| formula | symmetry | theory | remark | ΔH_mix relative to LaGaO3 (R-3c) and LaInO3 (R-3c) [meV per atom] |
|---|---|---|---|---|
| La2InGaO6 | R-3 | r²SCAN+D3(BJ) | doubtful: the cell and its end members may not have kept one structure | 11.63 |